{"compound": "NdCo2In", "space_group": "Pmma", "method": "GAM", "average DOS within approximately ±0.4 eV of the Fermi level [states/eV per atom]": 2.791, "near-E_F spin polarization [%]": 38.98, "largest single-site spin moment (m_max) [Bohr magnetons]": 3.354}